Computed values

zinc blende AlAs, Mg interstitial defect
functional: r²SCAN
remark: the guest may have taken a host atom's site
minimum Mg–As interatomic distance in charge state 0: 2.40 angstrom

zinc-blende GaAs (space group F-43m), interstitial Mg
functional: DD-RSH-CAM
minimum Mg–As interatomic distance in charge state +2: 2.52 angstrom
minimum Mg–As interatomic distance in charge state +1: 2.54 angstrom